First-principles data

r2SCAN meta-GGA run on monoclinic C₂TiZr₂ (C2/m), neutral carbon-site vacancy (next to 1 Ti and 5 Zr), 30-atom supercell finished: DOS near E_F (about ±0.4 eV) = 0.503 states/eV per atom
r2SCAN+SOC run on monoclinic Cu₂Y₃Zn₄ (C2/m), (001)-oriented surface, 15.1 Å slab finished: DOS near E_F (about ±0.2 eV) = 0.792 states/eV per atom